Simulation summary

With r2SCAN, we obtain for an O atom (bonded to 2 In and 1 Ga; 3.86 Å from the defect) at interstitial H (charge +1; as a hydroxyl; nearest metals In at 2.6 Å, In at 2.7 Å, Ga at 3.0 Å, Ga at 3.0 Å and Zn at 3.4 Å) in InGaZnO4 with an amorphous structure (remark: such values missed their lab check; a learned potential made the glass) a quadrupole coupling C_Q of ¹⁷O of 5.40 MHz and a field-gradient asymmetry η of 0.26.